HISS run on 4H-silicon carbide, C vacancy defect (Vac_C), quasi-cubic C site, spin moment 0 μB in charge state 0 and 1 μB in charge state -1 (remark: one charge is never the lowest (negative U); the carrier changes its orbital on the way; such barriers missed their lab check, and real ones can be far lower) finished: Marcus barrier for electron capture in charge state 0 = 0.01 eV, Marcus barrier for hole capture in charge state -1 = 2.23 eV
HISS run on silicon, vacancy–Zn complex (Vac_Si–Zn_Si), spin magnetic moments of 1 and 2 μB in charge states -1 and -2, respectively, metastable in charge state -2 (remark: it has rearranged away from the named sites; the spin is unsure; other motions may carry the capture; the carrier changes its orbital on the way; one vibration describes it poorly; such barriers missed their lab check, and real ones can be far lower) finished: Marcus barrier for hole capture in charge state -2 = 1.36 eV
DFT-HSE06 run on monoclinic hafnium dioxide, Cu-for-Hf substitution (Cu_Hf), spin magnetic moments of 2 and 1 μB in charge states -1 and -2, respectively, metastable in charge state -2 (remark: the spin is unsure; such barriers missed their lab check, and real ones can be far lower) finished: Marcus barrier for electron capture in charge state -1 = 2.49 eV
DFT-r2SCAN run on gallium(III) nitride, vacancy–Ca complex (Vac_N–Ca_Ga), overall spin moment 0 μB when the defect charge is +2, 1 μB when it is +1 (remark: such barriers missed their lab check, and real ones can be far lower) finished: Marcus barrier for electron capture in charge state +2 = 0.52 eV, classical h⁺ capture barrier (CCD curve crossing, q_initial = +1) = 0.06 eV, Marcus barrier for hole capture in charge state +1 = 0.07 eV